AuCu I, -1% biaxial strain in the (001) plane
functional: GGA-PBE
minimum optical phonon frequency ω$_{min}$ at the Γ point (imaginary modes negative): 139.8 cm⁻¹